DFT results

* GaInAg2Se4 (space group I-4): strained cells' stresses (r2SCAN) input longitudinal modulus for the AMSET calculation 74 GPa
* Cd4GeSe6 (space group Cc): strained cells' stresses (r2SCAN+rVV10) input longitudinal modulus for the AMSET calculation 61 GPa
* Ga2GeS (space group I-42d): strained cells' stresses (r2SCAN+rVV10) input longitudinal modulus for the AMSET calculation 119 GPa
* BeMgSi2P4 (space group I-4), temperature: 600, carriers: electrons, doping: 19: DFT (r2SCAN) input longitudinal modulus for the AMSET calculation 157 GPa